First-principles data

the aqueous cleavage of the Si-O bond of Si(CH3)2(OH)-OSiH3 (a cluster model of a low-k organosilicate) by OH⁻, 3 further explicit waters, etchant at 1 mol/L, associative path
functional: DLPNO-CCSD(T)/CBS//B3LYP-D4 plus ωB97M-V/SMD solvation
remark: this method missed its lab check
ΔG of the reactant complex vs. separated reactants (25 °C): -5.1 kJ mol⁻¹
first transition-state free energy referenced to the reactants at infinite separation (silicon–oxygen bond formation, 25 °C): 62.6 kJ mol⁻¹
G(adduct intermediate) − G(separated reactants) at 25 °C: 49.0 kJ mol⁻¹
ΔG of TS2 vs. separated reactants (Si–O cleavage, 25 °C): 57.0 kJ mol⁻¹
G(product complex) − G(separated reactants) at 25 °C: -2.6 kJ mol⁻¹

beta-Si3N4, Ag interstitial (Ag_i), spin state with total moment 1 μB for defect charge 0 and 0 μB for defect charge -1
functional: HISS
remark: such barriers missed their lab check, and real ones can be far lower
classical electron capture barrier at charge 0 from the configuration coordinate diagram: 0.06 eV
Marcus barrier for conduction-band electron capture by the 0 charge state: 0.01 eV

a-InGaZnO4 (cooling rate 270 K/ps), Zn atom (neighbours O at 1.93, 1.94, 2.03 and 2.19 Å; nearest metal Ga at 2.87 Å; 2.46 Å from the defect) at an O vacancy (charge +1; the missing O was bonded to 1 In and 3 Zn; nearest metals In at 1.8 Å, Zn at 2.2 Å, Zn at 2.4 Å, Zn at 2.5 Å and Ga at 3.5 Å)
functional: HSE06 on r2SCAN geometries
remark: a learned potential made the glass; it may ionize in a larger cell; this form is never the stable one in HSE06
integrated s spin density within the atom's PAW sphere: 0.006 electrons
α minus β p-electron population in the atom's PAW sphere: 0.007 electrons
l = 2 spin population in the atom's PAW augmentation sphere: 0.009 electrons

Si-N bond-breaking step in wet etching of SiCN (modeled by the Si(CH3)2(NH2)-NHSiH3 cluster) by liquid water, 3 additional explicit water molecules, pure water, direct pathway without an adduct
functional: B3LYP-D4/C-PCM
remark: this method missed its lab check; a lower path may exist; ωB97M-V's Si-N barriers are far below those from measured etch rates
Gibbs free energy increase at 25 °C between the two points that define the ωB97M-V barrier: 116.0 kJ mol⁻¹

clean TiN(100), C atom (in C8H10O2Ru; bonded to O and Ru; C-O 1.19 Å, C-Ru 1.80 Å) of the adsorbed product of the step Ru(dmbd)(CO)3 → Ru(dmbd)(CO)2* + CO* (dmbd = 2,3-dimethylbutadiene), at a coverage of 0.86/nm²
functional: r2SCAN ΔSCF on r2SCAN+rVV10 geometries
remark: its lab check passed, but had no case like this; the product may have lower forms
C 1s XPS peak position on a Fermi-referenced binding-energy scale calibrated with one measured line: 286.37 eV

the gas-phase dissociative electron attachment e⁻ + AlH(SMe) → Al(SMe) + H⁻
functional: B2GP-PLYP-D3(BJ)//ωB97X-D3(BJ)
remark: not checked against measurements
0 K thermochemical limit for the reaction: 1.26 eV

amorphous SiO2 (densified), one HF molecule, at rest in the lowest-energy site of one cell, centered 2.6 Å from the nearest atom of the pristine glass, shortest contact H–O 1.85 Å
functional: r2SCAN+rVV10
remark: the glass is a bond-switching model
highest harmonic vibrational wavenumber of the guest in the rigid glass: 3750 1/cm
2nd highest harmonic vibrational wavenumber of the guest in the rigid glass: 570 1/cm
3rd highest guest harmonic frequency in the frozen-host approximation: 480 1/cm
harmonic wavenumber ν̃ of the 4th highest guest mode in a rigid glass matrix: 190 1/cm
harmonic wavenumber ν̃ of the 5th highest guest mode in a rigid glass matrix: 140 1/cm
harmonic wavenumber ν̃ of the 6th highest guest mode in a rigid glass matrix: 70 1/cm

amorphous 2:1:3 indium-gallium-zinc oxide, O atom (bonded to 3 In and 1 Zn; 3.76 Å from the defect) at interstitial H (charge -1; as a hydroxyl; nearest metals Zn at 2.5 Å, Zn at 2.5 Å, Zn at 2.6 Å, In at 2.7 Å and In at 2.7 Å)
functional: HSE06 on r2SCAN geometries
remark: such values missed their lab check; a learned potential made the glass; metals trap two of the electrons, and in HSE06 such forms are almost never as stable as charge +1; includes a lasting rearrangement of the glass; the sign means little, as η is near 1
NQCC C_Q for ¹⁷O: -2.77 MHz

bcc Mo symmetric tilt Σ9 (221)/[1-10] GB with N solute, solute coverage of one atom per 0.89 nm²
functional: r²SCAN
remark: only its sign was checked against measurements
Rice-Wang ΔW_sep per solute, no solute migration to a better surface site after cleavage (< 0 embrittling): 0.04 eV
ΔW_sep per unit area, no solute redistribution after cleavage: 0.01 J/m2

clean Cu(111), reaction Ru(EtCp)2 → Ru(EtCp)* + EtCp* (Ru(EtCp)2 = bis(ethylcyclopentadienyl)ruthenium) at a full inhibitor layer of butylphosphonic acid (bound by BuPO3H2 → PC4H10O3* + ½ H2; 5.4 per nm²), less one molecule per cell,, cell footprint 1.48 nm²
functional: optB88-vdW//r2SCAN+rVV10
remark: not checked against measurements; a surface atom is drawn up, over an unknown barrier; from a constrained structure, not a true saddle; the inhibitors move aside, over an unknown barrier; the reference layer relaxed to a lower form
ΔE_TS (vs. separated reactants): 2.90 eV
energy barrier with respect to the adsorbed state: 3.60 eV
change in transition-state energy on inhibition, inhibited minus uninhibited, most favourable site on each surface: 3.13 eV

yttrium–scandium co-doped tetragonal ZrO2 (P42/nmc), on 3.12% and 3.12% of cation sites respectively, with 1.56% of O sites vacant as compensation, relaxed lattice parameters and positions (zero stress), one Zr30YScO63 SQS, no configurational averaging
functional: LDA
remark: the same calculation in r2SCAN+rVV10 missed its lab check
mean static dielectric constant at fixed strain: 37.3
lowest principal static dielectric constant at constant strain: 21.9
intermediate principal value of the clamped static dielectric tensor: 43.3
maximum principal value of the clamped static dielectric tensor (constant strain): 46.9

bare W(110), reaction [C4H7O]* + Ru(EtCp)2 → EtCp* + [C4H7O]Ru(EtCp)* (Ru(EtCp)2 = bis(ethylcyclopentadienyl)ruthenium) at a full inhibitor layer of butanal (bound by butanal → C4H7O* + ½ H2; 4.0 per nm²), 1.48 nm² cell, gas at 10 Pa
functional: transition-state theory on r2SCAN+rVV10
remark: not checked against measurements; from a constrained structure, not a true saddle; with estimated vibrations
log10 of the pre-exponential factor for the reaction from the adsorbed state in s⁻¹ at 250 °C: 12.6
log10 of the rate constant from the adsorbed state in s⁻¹ at 250 °C: -38.3

*SiF3CH3 → *SiF2CH3 + *F on C54-TiSi2(111) (Si-terminated)
functional: rev-vdW-DF2
remark: this method missed its lab check
activation barrier relative to the adsorbed reactant: 0.97 eV
E_a,app (from the gas-phase reactant): 0.70 eV

Ta2Si (I4/mcm), Ta vacancy
functional: r2SCAN + transition-state theory with r2SCAN vibrations
remark: this method missed its lab check on diffusion in compounds
log10 D_defect (cm²/s) at 300 °C, in-plane (⊥ c): -28.8

HfF4 (100) surface, ligand transfer F* + SiCl(CH3)3 → Cl* + SiF(CH3)3, which hands Cl to a top Hf atom (originally bonded to 6 F), simulation cell with a 1.52 nm² cross-section parallel to the surface
functional: RPBE//r2SCAN+rVV10
remark: r2SCAN+rVV10 missed its lab check on barriers
reaction barrier with respect to the adsorbed reactant: 0.85 eV
apparent activation barrier relative to the separated reactants: 1.06 eV
reverse barrier from the adsorbed products: 0.89 eV
overall barrier including desorption (largest rise from any state to a later one): 1.06 eV

SiH3* on Ru(0001) at an acac precoverage of 2.5 nm⁻², 1.59 nm² cell, acac: acetylacetonate
functional: RPBE//rev-vdW-DF2
remark: the same calculation in rev-vdW-DF2 missed its lab check on clean surfaces
formation energy relative to SiH4(g) and H2(g): -1.36 eV

gaseous Te2⁻, doublet, anion of: ditellurium
functional: ωB97X-D3(BJ)
q_Hirshfeld per Te atom: -0.50 e
Hirshfeld atomic spin population of each Te: 0.50

lutetium-doped wurtzite GaN (33.3% of cation sites), (0001) film, +1% epitaxial strain, one Ga32Lu16N48 SQS supercell, single-domain state
functional: LDA
remark: the same calculation in r2SCAN+rVV10 missed its lab check
effective piezoelectric coefficient d33,f of a clamped film along the film normal: 10.13 pm/V

GaN, vacant Ga site (Va_Ga), charge -1, spin 1, about Cs symmetry, nucleus: N with 3 Ga at 1.86 to 1.87 Å, 3.48 Å from the atom with the most spin, mean of 2 alike
functional: HSE06
¹⁴N isotropic hyperfine coupling constant: 3.81 MHz
nitrogen-14 anisotropic hyperfine parameter (A∥ − a)/2: 1.59 MHz
quadrupolar coupling constant C_Q for nitrogen-14: -1.88 MHz
asymmetry parameter η: 0.05
∫(ρ↑ − ρ↓) dV over the atom's Voronoi cell: 0.064 electrons
PAW-sphere s spin population of the atom: 0.004 electrons

AuAl2 (Fm-3m), interstitial H, under 1 bar of H2, if no compound forms
functional: RPBE on rescaled r2SCAN geometries
remark: not checked against measurements
base-10 logarithm of the solid solubility of hydrogen at 100 °C in atoms per matrix atom: -18.2
base-10 logarithm of the solid solubility of hydrogen at 400 °C in atoms per matrix atom: -11.1
base-10 logarithm of the solid solubility of hydrogen at 800 °C in atoms per matrix atom: -7.7

zinc-blende Si0.5Ge0.5, F–vacancy complex (F_i–Va_Ge), an ordered alloy, charge -1, spin 1, about Cs symmetry, nucleus: Si with 4 Ge at 2.40 to 2.42 Å, 2.42 Å from the atom with the most spin, mean of 2 alike, the lower in isotropic coupling's size of 2 such
functional: HSE06
remark: the isotropic part lacks core polarization
smallest-magnitude principal value of the ²⁹Si hyperfine tensor: -8.10 MHz
²⁹Si principal hyperfine coupling constant (intermediate in magnitude): -9.09 MHz
largest-magnitude principal component of A(²⁹Si): -16.3 MHz

wurtzite BeO, oxygen divacancy (Va_O–Va_O), ground-state configuration in each charge state
functional: HSE06
remark: not checked against measurements
change in defect formation energy at -1.5% volumetric strain under hydrostatic deformation, charge state 0: -87 meV
change in defect formation energy at +1.5% volumetric strain under hydrostatic deformation, charge state 0: 72 meV
ΔE_form (-2% biaxial strain, (001) plane, q = 0): -226 meV
ΔE_form (+2% biaxial strain, (001) plane, q = 0): 104 meV
formation energy at -1% strain under [100] uniaxial stress relative to the unstrained crystal, charge state 0, energetically most favourable orientation: -36 meV
formation energy at +1% strain under [100] uniaxial stress relative to the unstrained crystal, charge state 0, energetically most favourable orientation: 26 meV

surface step MoBr4* + SiH3* → MoBr3* + SiH3Br* on the silicon-terminated (112) face of tetragonal MoSi2
functional: harmonic transition-state theory on RPBE//rev-vdW-DF2
remark: only an estimate, as no saddle converged
log10 of the forward rate constant in site⁻¹ s⁻¹ at 200 °C and unit coverages: 5.7
log10 of the forward rate constant in site⁻¹ s⁻¹ at 300 °C and unit coverages: 6.6
log10 of the forward rate constant in site⁻¹ s⁻¹ at 400 °C and unit coverages: 7.2
log10 k_b (s⁻¹ per site, unit coverages) at 300 °C: -1.4

AlSb, Be atom occupying an Al lattice site (Be_Al), q = -1, n_def = 1 × 10²⁰ cm⁻³, no scattering by free carriers
functional: HSE06 (partly with r2SCAN force constants) + T-matrix and Boltzmann transport
remark: the same calculation in r2SCAN missed its lab check on dopants that give free carriers; the defect's scattering is probably a little low
mean phonon-defect scattering rate at 0.5 THz (force-constant perturbation only): 0.0020 ns⁻¹
mean phonon-defect scattering rate at 1 THz (force-constant perturbation only): 0.053 ns⁻¹
mean phonon-defect scattering rate at 1.5 THz (force-constant perturbation only): 0.60 ns⁻¹
mean phonon-defect scattering rate at 2 THz (force-constant perturbation only): 4.9 ns⁻¹
mean phonon-defect scattering rate at 3 THz (force-constant perturbation only): 8.0 ns⁻¹

interstitial H in a stack of amorphous HfO2 between Ru(0001) electrodes, 3.2 Å inside the electrode from interface 1, 10.5×10¹³ per cm²
functional: r²SCAN
remark: one site in one model; not checked against measurements
ΔE_f at the gate-electrode Fermi level, H2 molecules as reference: 0.26 eV

hydroxylated m-ZrO2(-111) with 4.5 bridging OH/nm², reaction O-H* + MoCl5 → O-MoCl4* + HCl at a full inhibitor layer of trimethoxy(propyl)silane (bound by Si(nPr)(OMe)3 + H* → SiC5H13O2* + CH4O; 2.3 per nm²), cell footprint 1.33 nm², gas pressure set to 10 Pa
functional: transition-state theory on HSE06-D3(BJ)//r2SCAN+rVV10
remark: not checked against measurements; a higher saddle may lie on the way; from a constrained structure, not a true saddle; with estimated vibrations
log10 of the rate constant from the adsorbed state in s⁻¹ at 400 °C: -9.7

substrate-free Hf0.5Zr0.5O2 film 7 cation layers thick, cut parallel to the (100) plane of the monoclinic P21/c crystal, alternating Hf/Zr atomic layers, clean surfaces
functional: r2SCAN+rVV10
remark: not checked against measurements
γ_surf (mean of both faces): 2.29 J/m2
excess energy over the monoclinic bulk crystal (space group P21/c): 559.5 meV per cation
size of the vacuum-level shift from one face to the other: 0.22 eV

In-Ga-O in the amorphous phase (In:Ga at. ratio 1:1), H atom (neighbours In at 1.81 Å (which has 5 O), In at 1.99 Å (5 O); nearest O at 2.65 and 2.88 Å) at an O vacancy holding one H (charge +1; as H on metal; the missing O was bonded to 3 In; nearest metals In at 2.0 Å, In at 2.2 Å, In at 2.5 Å, Ga at 3.4 Å and In at 3.4 Å)
functional: r²SCAN
remark: such values missed their lab check, which had only other elements; a learned potential made the glass
²H quadrupole coupling constant C_Q: 0.068 MHz
electric field gradient asymmetry parameter: 0.15

Pca2₁ ZrO2 with 18.8% Ti on the cation sites, fully relaxed, one Zr26Ti6O64 SQS, uniform shift-across (SA) switching path through Pbcm, O passing through the cation planes
functional: PBEsol
remark: not checked against measurements
energy barrier for polarization reversal: 91.3 meV per formula unit
ΔE between final and initial polarization states, E_final − E_initial, with dopants kept on their original sites: -1.5 meV per formula unit
P_sp (half the switching charge along c): 70.6 μC/cm2

amorphous In-Ga-Zn oxide (In:Ga:Zn = 4:2:3), hydroxyl's O at interstitial H (charge -1; with two electrons trapped on metals)
functional: LAK ΔSCF on r2SCAN geometries
remark: a learned potential made the glass; without the cell's charged background, about 0.2 eV higher per unit of positive charge; most sites may ionize in a larger cell; some sites include a lasting rearrangement of the glass; most sites are probably less stable than at charge +1
O 1s BE shift vs. the defect-free film's O mean (average of the 3 sites with 3 In as bonded neighbors): 1.15 eV
mean core-level binding-energy shift ΔE_B of O 1s (4 sites bonded to 1 In and 2 Zn, zero at the O average of the defect-free film): 1.34 eV

H_i defect in amorphous In-Ga-Zn oxide, cation ratio In:Ga:Zn = 2:1:2, Fermi level at the conduction band edge, relative to ½H2
functional: DD-PBE0
remark: a learned potential made the glass; not checked against measurements
formation energy standard deviation among defect sites, charge +1: 0.23 eV
standard deviation of the formation energy over sites in charge state -1 (only hydride configurations counted for charge -1): 0.31 eV

formation of cyclo[C(CH2)CCHCHCH]* and H* from cyclo[C(CH2)CHCHCHCH]* on the Si termination of PtSi(011) (lattice constants b < a < c)
functional: rev-vdW-DF2
remark: this method missed its lab check; only an estimate, as no saddle converged
activation barrier relative to the adsorbed reactant: 1.58 eV
E_a,app (from the gas-phase reactant): -1.23 eV